Compound; Case; Method; Remark; Result
WO₃(1̄01) (monoclinic tungsten trioxide type) with an Au(001) overlayer; -; r²SCAN+rVV10; -; interfacial distance 1.84 Å
fcc Pt(110)/monoclinic ZnV₂O₆(001) junction; -; r²SCAN+rVV10; this method failed a lab check: work of separation; W_sep 1.30 J m⁻²
Ta2AlC on Si(110); -; r2SCAN; -; specific interfacial energy 0.40 J m⁻²
R-3m LaCuO2(01-12) on Pnma SrZrO3(010); -; r²SCAN+rVV10; -; "W_sep 1.17 J m⁻²; shortest distance across the interface 2.14 Å; interface dipole Δ -0.10 eV"
P in place of Si at the interface of Al(001) on Si(001); 1.69×10¹⁴ per cm²; r2SCAN; "the contact is strongly strained; a lone dopant may differ; an idealized interface; this method failed its lab check"; "substitutional impurity energy in the bulk of the silicon, referenced to the principal interfacial site 1.43 eV; energy at the substitutional site in the sixth Si atomic layer relative to the main interface site 1.21 eV; ΔE (substituting for Si in Si atomic layer 3, relative to the main interface site) 0.84 eV; ΔE (substituting for Si in Si atomic layer 2, relative to the main interface site) 0.78 eV; energy difference ΔE for Si-site substitution in the first Si atomic layer, measured from the main interface site 0.00 eV; substitutional impurity energy in the bulk of the aluminum, referenced to the principal interfacial site 1.47 eV"
P21/m Ir4Si5(001) on P42/mnm MnF2(101); -; r²SCAN+rVV10; -; "shortest distance across the interface 1.70 Å; interface dipole Δ -0.07 eV"
Cu/amorphous ZrO₂; -; r²SCAN with HSE06 band edges; "a learned potential made the glass; doubtful"; p-SBH 3.838 eV
orthorhombic CaTiO₃(100)/cubic PbS(110) junction; -; r²SCAN+rVV10; -; "W_sep 0.52 J m⁻²; shortest distance across the interface 2.57 Å; interface dipole Δ -0.05 eV"
scheelite-type ZrGeO₄(001)/orthorhombic Si₂CN₄(100) junction; -; r²SCAN+rVV10; -; "W_sep 1.60 J m⁻²; shortest distance across the interface 1.65 Å; interface dipole Δ -0.58 eV"
crystalline AlMg/amorphous Al₂O₃; -; r2SCAN; "a learned potential made the glass; this method failed its lab check"; metal gate effective work function 3.280 eV
hexagonal HfB₂(101̄1)/orthorhombic BaSi₂O₅(100) junction; -; r²SCAN+rVV10; this method failed a lab check: work of separation; W_sep 0.51 J m⁻²
cubic PtSn₂(111)/tetragonal MgSiAs₂(100) junction; -; r²SCAN+rVV10; this method failed a lab check: work of separation; W_sep 1.15 J m⁻²